At the DFT-r2SCAN level, BaPbPBr in Pmm2 shows a density of 4.229 g/cm³, a mean distance to the nearest neighbour of 2.915 Å, a lattice constant a of 4.264 Å, a lattice constant b of 5.275 Å, a lattice constant c of 7.949 Å and a mean distance from the Br site to its 4 nearest neighbours of 3.323 Å.
According to DFT-PBEsol, PtNiSi in I-4m2 has a density of 11.35 g/cm³, a mean distance to the nearest neighbour of 2.374 Å, a lattice constant a of 3.881 Å and a mean distance from the Ni site to its 4 nearest neighbours of 2.374 Å.